Simulation summary

the Σ19 (532)[-111] symmetric tilt grain boundary in diamond-cubic Si by PBEsol (remark: from thin grains and few k-points, so it can be tenths of an eV off) -> calculated band-gap energy 0.79 eV